First-principles data

We ran r²SCAN on HSE06 geometries on the complex formed by a fluorine substitutional on oxygen and a nitrogen substitutional on oxygen (F_O–N_O) in hexagonal lanthanum(III) oxide [P3̄m1] (charge -1, spin 1/2, on the O site with 6 La at a mean 2.73 Å and the O site with 4 La at a mean 2.39 Å, about Cs symmetry, nucleus: O with 4 La at 2.32 to 2.46 Å, 2.46 Å from the atom with the most spin, mean of 2 alike) (remark: this charge is never the stable one; the defect's images may have set the spin's place; in a test radical the isotropic part was over 25% off the all-electron value) and found that its isotropic ¹⁷O hyperfine coupling a is -3.96 MHz and its axial ¹⁷O hyperfine coupling b (A∥ = a + 2b) is -3.41 MHz.
We ran r²SCAN on r²SCAN+rVV10 geometries on an N atom (bonded to 3 Si, and to Zn of the surface) of intact adsorbed trisilylamine on hydroxyl-covered wurtzite-type ZnO(0001) bearing 5.6 bridge-bonded OH groups per square nanometer (adsorbed at an areal density of 0.92/nm²) (remark: the slab has an unscreened polarization field; at best metastable, as a reacted form is lower; a bond of the surface opens) and found that its Bader charge of N (ground state) is -2.22 e, its Bader charge of N (with the core hole, counting its charge) is -1.71 e and its adsorbate's gain of Bader electrons with the core hole (which overstates the charge transfer) is 0.29.
We ran r²SCAN+rVV10 on a freestanding Ga₂O₃ membrane with (2̄01) faces and 6 cation layers, taken from the β polymorph (C2/m) (2 excess O per face, as peroxide, per 45 Å² cell, 2×1 supercell, hkl referred to 12.2 × 3.0 × 5.8 Å) (remark: not checked against measurements) and found that its mean bond length of O bound to 3 cations (at the surface) is 1.90 Å, its mean Bader charge of O bound to 3 cations (at the surface) is -1.27 e, its mean bond length of peroxide O bound to 1 cation (at the surface) is 1.81 Å, its mean Bader charge of peroxide O bound to 1 cation (at the surface) is -0.61 e, its mean bond length of peroxide O bound to 2 cations (at the surface) is 1.95 Å and its mean Bader charge of peroxide O bound to 2 cations (at the surface) is -0.69 e.
We ran r²SCAN+rVV10 on a surface Si atom (bonded to 3 Si, and to Ta of the adsorbate; 0.2 Å below the adsorbate-free surface's top heavy atom) beside reacted Ta(NtBu)(NEt2)3 (split into C12H29N3Ta (on Si) and C4H10N (on Si)) on Si(100)-p(2×2) (clean, buckled dimers) (adsorbed at an areal density of 0.42/nm²) (remark: other products may be lower) and found that its shortest bond length Si-Si is 2.36 Å, its longest bond length Si-Si is 2.51 Å and its bond length Si-Ta (to the adsorbate) is 2.53 Å.
We ran r²SCAN with HSE06 band edges on Rh on Ce's site in ceria (CeO2) [Fm-3m] (in the growth that favours it most, with chemical potentials relative to the elements of -0.41 eV for Rh and -8.7 eV for Ce) (remark: an unsure finite-size correction; not checked against measurements) and found that its formation energy with Fermi level at valence band top (charge +7) is -4.00 eV.
We ran r²SCAN on the complex formed by a zinc substitutional on copper and an interstitial hydrogen atom (Zn_Cu–Hᵢ) in cubic dicopper oxide [Pn3̄m] (lowest-energy configuration for each charge state) (remark: the supercell may bias an open shell's anisotropy; not checked against measurements) and found that its slope of the formation energy with tensile biaxial strain in the (001) plane (charge -1, Fermi level at the valence band top, minimum over orientations) is -25 meV/%, its slope of the formation energy with tensile biaxial strain in the (001) plane (charge -1, Fermi level at the valence band top, maximum over orientations) is 38 meV/%, its slope of the formation energy with tensile strain under uniaxial stress along [110] (charge -1, Fermi level at the valence band top, minimum over orientations) is -21 meV/% and its slope of the formation energy with tensile strain under uniaxial stress along [110] (charge -1, Fermi level at the valence band top, maximum over orientations) is 30 meV/%.
We ran r²SCAN+rVV10 on Al:Hf₀.₅Zr₀.₅O₂ in the antipolar Pbca phase, 12.5 cation% Al, with compensating V_O on 3.12% of O sites (polar-phase (111) in-plane lattice, ε∥ = -2%, this phase in its lowest-energy epitaxial orientation, single quasirandom Hf₁₄Zr₁₄Al₄O₆₂ supercell) and found that its mean Bader charge of Al is 2.60 e, its mean Bader charge of Hf is 2.71 e, its mean Bader charge of Zr is 2.68 e and its mean Bader charge of O is -1.39 e.
We ran RPBE on rescaled r²SCAN geometries on a free-standing 0.65 nm diameter [110] nanowire of Ta2Si [I4/mcm] (18 atoms per repeat, as Ta12Si6, 300 K, current along the wire) (remark: not checked against measurements) and found that its ballistic conductance (Fermi level shifted by -0.2 eV) is 1.00 G₀, its ballistic conductance (Fermi level shifted by -0.1 eV) is 0.982 G₀, its ballistic conductance (Fermi level shifted by +0.1 eV) is 1.93 G₀ and its ballistic conductance (Fermi level shifted by +0.2 eV) is 2.56 G₀.
When a freestanding NW (wire axis ∥ [110], D = 0.64 nm) of cubic Mo-Al compound Mo₃Al [Pm3̄n] (15 atoms per unit cell, composition Al₄Mo₁₁) is calculated with r²SCAN, the share of the bulk's bonds lost in the ideal cut (bonds of up to 3.32 Å) is 43 % and the share of undercoordinated atoms in the ideal cut is 93 %.
When an O atom (neighbours Ga at 1.84 Å (which has 4 O), Zn at 1.90 Å (4 O), Zn at 1.92 Å (5 O)) in amorphous Ga-Zn-O with Ga:Zn = 1:1 (quenched structure 4, no defects, broadening of 1 eV, energy axis shifted so the ZnO peak matches experiment) is calculated with LAK with a full core hole on r²SCAN geometries (remark: not checked against measurements; a learned potential made the glass), the peak cross-section of the O K-edge absorption (1st of 3 peaks) is 1.08 Mb, the peak cross-section of the O K-edge absorption (2nd of 3 peaks) is 1.11 Mb and the peak cross-section of the O K-edge absorption (3rd of 3 peaks) is 0.46 Mb.
When Fe on Al's site in YAG (Y3Al5O12) [Ia-3d] (on the 24d site with 4 O neighbours at a mean 1.77 Å, in the growth that favours it most, with chemical potentials relative to the elements of 0 eV for Fe and -4.1 eV for Al) is calculated with r²SCAN with HSE06 band edges (remark: not checked against measurements), the formation energy with Fermi level at valence band top (charge +3) is -2.56 eV, the formation energy with Fermi level at valence band top (charge +2) is -2.23 eV, the formation energy with Fermi level at valence band top (charge +1) is -1.30 eV, the formation energy with Fermi level at valence band top (charge 0) is 0.22 eV, the formation energy with Fermi level at valence band top (charge -1) is 4.68 eV and the formation energy with Fermi level at valence band top (charge -2) is 10.65 eV.
We ran HSE06 on Re on Ti's site in rutile TiO2 [P42/mnm] (net spin 2 μB at charge +1 and 3 μB at charge 0, in a metastable form at charge +1) (remark: depends on the cell's size; such energies were too low in their lab check) and found that its vertical emission energy if radiative (electron capture at charge +1) is 0.28 eV and its vertical photoionization energy (electron release from charge 0) is 1.94 eV.
When N substituting for O near the SiO₂/GaN interfaces on both polar faces (depth 1.2 Å in a-SiO₂ from interface 2 with the N face (0001̄) of GaN, site with 2 Si neighbours) is calculated with HSE06 (remark: one site in one model; a metastable level; this method missed its lab check), the transition level above valence band of GaN (0/-1) is 1.72 eV, the transition level below conduction band of GaN (0/-1) is 1.49 eV, the transition level above valence band of amorphous SiO2 (0/-1) is 2.76 eV and the transition level below conduction band of amorphous SiO2 (0/-1) is 4.71 eV.
We ran DD-r²SCAN on the complex formed by a magnesium substitutional on silicon and a missing oxygen atom (Mg_Si–V_O) in alpha-quartz silicon dioxide (net spin moment: 0 μB for charge 0, 1 μB for charge -1, metastable defect configuration for charge 0) (remark: it has rearranged away from the named sites) and found that its transition level above valence band (0/-1) is 5.84 eV and its transition level below conduction band (0/-1) is 4.74 eV.
We ran r²SCAN on an O atom (bonded to 1 Ga and 2 Zn; to 2 Ga and 2 Zn without the defect; 2.89 Å from the defect) at interstitial H (charge -1; as a hydroxyl; nearest metals Ga at 2.2 Å, Ga at 2.7 Å, Ga at 2.7 Å, Ga at 2.8 Å and In at 3.0 Å) in amorphous In-Ga-Zn oxide (In:Ga:Zn = 1:4:1) (remark: not checked against measurements; a learned potential made the glass; metals trap two of the electrons, and in HSE06 such forms are almost never as stable as charge +1; includes a lasting rearrangement of the glass; without the cell's charged background, about 0.2 eV higher per unit of positive charge; with the core hole its sign may differ) and found that its initial-state O 1s binding-energy shift (relative to its element's mean in the defect-free film) is -0.57 eV and its initial-state O 1s binding-energy shift (relative to the same atom without the defect) is -0.33 eV.
When the gas-phase reaction Al(CH₃CH(CH₃)O)(CH₃)₂ + CH₃CH₂OH → Al(CH₃CH₂O)(CH₃)₂ + CH₃CH(CH₃)OH is calculated with CCSD(T)//ωB97X-D3(BJ), the reaction enthalpy at 298 K is 0.6 kJ/mol.